Simulation summary

At the r²SCAN+rVV10 level, CoGeS<sub>4</sub> (P1) (treated as non-magnetic) shows a volume of 18.2 Å³ per atom.
At the r²SCAN level, Cu5MoO4 (P-3) shows a volume of 13.5 Å³ per atom.
According to r²SCAN, the (10-10) surface of Co2ZnGe (P-6m2) has a surface energy of 0.96 J/m².
At the r²SCAN level, ZnGaN2 (P3m1) (no spin) shows a volume of 12.2 Å³ per atom.
At the r²SCAN level, ScIn<sub>3</sub>O<sub>6</sub> (P6/mmm) shows a net magnetic moment of 0.00 μB per atom.
According to HSE06, Ga<sub>2</sub>NbO<sub>5</sub> (Cc) has a volume of 11.8 Å³ per atom.
According to r²SCAN, Zn<sub>2</sub>InNbN<sub>4</sub> (Pc) has a net magnetic moment of 0.00 μB per atom.
According to the RPA on formation and cohesion (on r²SCAN's orbitals), BaRh<sub>2</sub>Si<sub>2</sub> (C2/c) has a cohesive energy by the RPA of 5.16 eV per atom and a formation energy by the RPA of -0.75 eV per atom.